At the r²SCAN level, Cl at the Σ3 (111)[1-10] symmetric tilt grain boundary (coherent twin) in fcc Cu (1.51 solute atoms per nm²) (remark: this method missed its lab check; the solute's site lies off the boundary plane) shows a segregation energy from its most stable site in bulk Cu (negative if bound) (most stable site) of 0.01 eV.